Computed values

formula, symmetry, system, method, remark, result
monoclinic ZrO2, -, "Ta_Zr-O_i complex, defect charge 0, electron spin 1/2, point symmetry ~C1", DD-PBE0 on HSE06 geometries, this charge is never the stable one, total oxygen spin population 1.04 electrons; total tantalum spin population 0.00 electrons; total zirconium spin population -0.04 electrons
anatase TiO2, I41/amd, "vanadium-for-Ti substitution, charge -1, S = 1, approximately C2v symmetry", r2SCAN on HSE06 geometries, -, total oxygen spin population 0.04 electrons; total titanium spin population 0.30 electrons; total vanadium spin population 1.66 electrons
rutile SnO2, -, "Ta_Sn-V_Sn complex, defect charge -2, electron spin 1/2, point symmetry ~C1", DD-PBE0 on HSE06 geometries, -, total oxygen spin population 1.01 electrons; total tin spin population -0.01 electrons; total tantalum spin population 0.00 electrons